DFT results

OH-terminated AlN(0001) with H2O replacing OH on one in four of the top Al atoms, N atom (in C8H26HfN4; bonded to H, 2 C and Hf; donating an H bond to O; one of 2 alike) of reacted Hf(NMe2)4 (turned into C8H26HfN4 (with H2 from the slab, on O)), areal coverage of 1.00 per square nanometer; r2SCAN+rVV10 (remark: the slab has an unscreened polarization field; the surface is metastable, as it has a lower form; other products may be lower); bond length N-H: 1.08 Å; shortest bond length N-C: 1.47 Å; longest bond length N-C: 1.48 Å; bond length N-Hf: 2.21 Å; hydrogen-bond length from H to its acceptor (donated to O): 1.49 Å; height above the adsorbate-free surface's top heavy atom: 2.2 Å
adsorbate-free Ge(100) with buckled Ge-Ge dimers in a p(2×2) arrangement, N atom (bonded to 2 H and N) of intact adsorbed N2H4, areal coverage of 0.78 per square nanometer; r2SCAN+rVV10; bond length N-H: 1.02 Å; bond length N-N: 1.45 Å; height above the adsorbate-free surface's top heavy atom: 1.4 Å
ZnO(0001) (wurtzite, hydroxylated, 5.6 bridging OH/nm²), N atom (in NH2; bonded to 2 H, and to 2 Zn of the surface) of the adsorbed product of the step OH* + NH3 → NH2* + H2O, areal coverage of 0.92 per square nanometer; r2SCAN+rVV10 (remark: the slab has an unscreened polarization field; the product may have lower forms); bond length N-H: 1.02 Å; shortest bond length N-Zn (to the surface): 2.03 Å; longest bond length N-Zn (to the surface): 2.08 Å; height above the adsorbate-free surface's top heavy atom: 0.3 Å
amorphous HfO2 bearing 6.7 OH groups per square nanometer, N atom (bonded to 2 H and C, and to Hf of the surface) of intact adsorbed tBuNH2, areal coverage of 0.84 per square nanometer; r2SCAN+rVV10 (remark: one small patch, and a learned potential made the glass); bond length N-H: 1.02 Å; bond length N-C: 1.49 Å; bond length N-Hf (to the surface): 2.44 Å; height above the adsorbate-free surface's top heavy atom: -1.4 Å
clean TiN(100) slab, N atom (in C4H12NSi; bonded to H, C and Si, and to Ti of the surface) of the adsorbed product of the step SiH2(NHtBu)2 → SiH2(NHtBu)* + NHtBu*, areal coverage of 0.86 per square nanometer; r2SCAN+rVV10 (remark: the program warned about the relaxation's electronic state; the product may have lower forms); bond length N-H: 1.02 Å; bond length N-C: 1.49 Å; bond length N-Si: 1.76 Å; bond length N-Ti (to the surface): 2.39 Å; height above the adsorbate-free surface's top heavy atom: 2.2 Å
β-Si3N4(0001) with 6.0 NH2 and 6.0 NH per nm², N atom (in Cl4H3N2Si2; bonded to H, N and Si; accepting an H bond from N) of the adsorbed product of the step N-Si(SiCl3)Cl2* + N2H4 → N-Si(SiCl3)Cl(NHNH2)* + HCl (earlier: Si2Cl6 binds at N-H and loses Cl as HCl; SiCl3 = trichlorosilyl), coverage 0.67 per nm²; r2SCAN+rVV10 (remark: the product may have lower forms); bond length N-H: 1.01 Å; bond length N-N: 1.43 Å; bond length N-Si: 1.71 Å; hydrogen-bond length from H to its acceptor (accepted from N): 2.40 Å; height above the adsorbate-free surface's top heavy atom: 2.1 Å